DFT results

clean Mo(110), Cl atom (bonded to 3 Mo of the surface; one of 2 alike) of the adsorbed product of the step WCl4* → WCl3* + Cl* (earlier: WCl5 dissociates at its bond to Cl), 0.89 nm⁻² coverage by RPBE ΔSCF on r²SCAN+rVV10 geometries (remark: not checked against measurements; the product may have lower forms) -> Cl 2p3/2 binding energy shift relative to Cl bonded to H in gas-phase HCl (work function of the adsorbate-free surface added) -3.62 eV
dimerized Si(100) (2×1) with a monolayer of H, one on each dimer atom, Cl atom (in Cl3Hf; bonded to Hf; one of 3 alike) of the adsorbed product of the step Si-H* + HfCl4 → Si-HfCl3* + HCl, 0.85 nm⁻² coverage by HSE06 ΔSCF on r²SCAN+rVV10 geometries (remark: not checked against measurements; the product may have lower forms; less sure, as electrons probably drifted into a level that the hole pulls down) -> Cl 2p3/2 BE shift (reference: Cl attached to Hf in HfCl4 vapor) -1.69 eV
a-SiO2 with OH coverage of 4.1 nm⁻², Cl atom (in Cl2Zr; bonded to Zr; one of 2 alike) of the adsorbed product of the step O-H* + O-ZrCl3* → (O)2ZrCl2* + HCl (earlier: ZrCl4 binds at O-H and loses Cl as HCl), 0.69 nm⁻² coverage by PBEsol ΔSCF on r²SCAN+rVV10 geometries (remark: not checked against measurements; one small patch, and a learned potential made the glass; the surface is metastable, as it has a lower form; the product may have lower forms) -> Cl 2p3/2 BE shift (reference: Cl attached to Zr in ZrCl4 vapor) -0.83 eV
bare RuAl(110), Cl atom (bonded to Mo, and to Al and 2 Ru of the surface) of intact adsorbed MoO2Cl2, coverage 1.00 per nm² by PBEsol ΔSCF on r²SCAN+rVV10 geometries (remark: not checked against measurements; partly dissociated, with a bond stretched by over 18%; at best metastable, as a reacted form is lower) -> Cl 2p3/2 binding energy shift relative to Cl bonded to Mo in gas-phase MoO2Cl2 (work function of the adsorbate-free surface added) -2.50 eV
a-Al2O3 with OH coverage of 7.2 nm⁻², Cl atom (bonded to Zr; one of 3 alike) of intact adsorbed ZrCl4, 0.90 nm⁻² coverage by PBEsol ΔSCF on r²SCAN+rVV10 geometries (remark: not checked against measurements; one small patch, and a learned potential made the glass; the surface is metastable, as it has a lower form; a bond of the surface opens) -> Cl 2p3/2 BE shift (reference: Cl attached to Zr in ZrCl4 vapor) -2.91 eV
Ru(0001)-(2×2) with 0.25 ML of O in hcp sites, Cl atom (bonded to Si; one of 2 alike) of intact adsorbed Si(nPr)Cl3, 0.99 nm⁻² coverage by r²SCAN ΔSCF on r²SCAN+rVV10 geometries (remark: not checked against measurements; at best metastable, as a reacted form is lower; the hole is probably overscreened in this small cell; a charge-transfer final state, so the main line may lie higher) -> core-level Cl 2p3/2 binding-energy shift (relative to Cl bonded to Si in gaseous Si(nPr)Cl3, after adding the adsorbate-free surface's work function) -0.52 eV, final-state (screening) part of the Cl 2p3/2 shift (relative to Cl bonded to Si in gaseous Si(nPr)Cl3, after adding the adsorbate-free surface's work function) -1.35 eV
clean Rh(111), Cl atom (bonded to Nb, and to Rh of the surface; one of 2 alike) of intact adsorbed NbCl5, 1.01 nm⁻² coverage by RPBE ΔSCF on r²SCAN+rVV10 geometries (remark: not checked against measurements; at best metastable, as a reacted form is lower) -> Cl 2p3/2 XPS chemical shift from Cl in the 2.27 Å Cl–Nb bond of gas-phase NbCl5 (work function of the adsorbate-free surface added) -2.42 eV
hydroxylated monoclinic HfO2(-111), with 2.3 terminal OH and 2.3 bridging OH per nm², Cl atom (bonded to H, and to Hf of the surface; donating an H bond to O) of intact adsorbed HCl, coverage 0.76 per nm² by PBEsol ΔSCF on r²SCAN+rVV10 geometries (remark: not checked against measurements; at best metastable, as a reacted form is lower) -> Cl 2p3/2 BE shift (reference: Cl attached to H in HCl vapor) -1.94 eV
bare a-InGaZnO4, Cl atom (in BCl2; bonded to B) of reacted BCl3 (split into BCl2 (on O and Zn) and Cl (on Ga)), 0.86 nm⁻² coverage by HSE06 ΔSCF on r²SCAN+rVV10 geometries (remark: not checked against measurements; one small patch, and a learned potential made the glass; other products may be lower) -> Cl 2p3/2 BE shift (reference: Cl attached to B in BCl3 vapor) -0.93 eV
clean C54 TiSi2(001) surface, Cl atom (bonded to B, and to Ti of the surface; one of 3 alike) of intact adsorbed BCl3, 0.64 nm⁻² coverage by PBEsol ΔSCF on r²SCAN+rVV10 geometries (remark: not checked against measurements; the thin slab distorts; the surface is metastable, as it has a lower form) -> Cl 2p3/2 binding energy shift relative to Cl bonded to B in gas-phase BCl3 (work function of the adsorbate-free surface added) -3.04 eV
clean Cu(111), Cl atom (bonded to P; one of 3 alike) of intact adsorbed PCl3, 1.14 nm⁻² coverage by PBEsol ΔSCF on r²SCAN+rVV10 geometries (remark: not checked against measurements; at best metastable, as a reacted form is lower) -> Cl 2p3/2 binding energy shift relative to Cl bonded to P in gas-phase PCl3 (work function of the adsorbate-free surface added) -2.23 eV
pristine β-Si3N4(0001), Cl atom (in Cl3Si; bonded to Si, and to Si of the surface) of reacted SiCl4 (split into Cl3Si (on N and Si) and Cl (on Si)), 0.67 nm⁻² coverage by PBEsol ΔSCF on r²SCAN+rVV10 geometries (remark: not checked against measurements; the surface is metastable, as it has a lower form; other products may be lower) -> Cl 2p3/2 BE shift (reference: Cl attached to Si in SiCl4 vapor) -0.13 eV
bare Al(111), Cl atom (in Cl2MoO2; bonded to Mo) of reacted MoO2Cl2 (split into ClMo (on Al), 2 × O (on Al) and Cl (on Al)), coverage 0.91 per nm² by PBEsol ΔSCF on r²SCAN+rVV10 geometries (remark: not checked against measurements; other products may be lower) -> Cl 2p3/2 binding energy shift relative to Cl bonded to Mo in gas-phase MoO2Cl2 (work function of the adsorbate-free surface added) -4.17 eV
bare W(110), Cl atom (bonded to 3 W of the surface) of reacted SiMe3Cl (split into C3H9Si (on W) and Cl (on W)), coverage 0.88 per nm² by RPBE ΔSCF on r²SCAN+rVV10 geometries (remark: not checked against measurements; other products may be lower) -> core-level Cl 2p3/2 binding-energy shift (relative to Cl bonded to Si in gaseous SiMe3Cl, after adding the adsorbate-free surface's work function) -0.90 eV
clean (010)-oriented NiSi surface (Pnma convention, b shorter than a and c), Cl atom (bonded to Si of the surface; one of 3 alike) of reacted InCl3 (split into In (on Ni) and 3 × Cl (on Si)), 0.89 nm⁻² coverage by r²SCAN ΔSCF on r²SCAN+rVV10 geometries (remark: not checked against measurements; the thin slab distorts; the surface is metastable, as it has a lower form; other products may be lower) -> Cl 2p3/2 binding energy shift relative to Cl bonded to In in gas-phase InCl3 (work function of the adsorbate-free surface added) -2.34 eV, Cl 2p3/2 CLS in the initial-state approximation, relative to Cl bonded to In in gas-phase InCl3, after addition of the adsorbate-free slab's work function 0.12 eV, final-state term of ΔBE(Cl 2p3/2) vs. Cl bonded to In in gas-phase InCl3, after adding the work function Φ of the adsorbate-free surface -2.46 eV
bare CoSi2(111), ending in a Si-Co-Si trilayer, Cl atom (bonded to Si and Co of the surface) of reacted SiH2Cl2 (split into ClH2Si (on Co and Si) and Cl (on Co and Si)), coverage 0.91 per nm² by PBEsol ΔSCF on r²SCAN+rVV10 geometries (remark: not checked against measurements; other products may be lower) -> Cl 2p3/2 binding energy shift relative to Cl bonded to Si in gas-phase SiH2Cl2 (work function of the adsorbate-free surface added) -2.39 eV